Calculations on LiZrCuAu3 in R3m with MACE-MPA-0 (machine-learned potential) (remark: doubtful: the cell and its end members may not have kept one structure) yield an enthalpy of mixing ΔH_mix from the F-43m end members LiZrCu4 and LiZrAu4 of -62.54 meV/atom.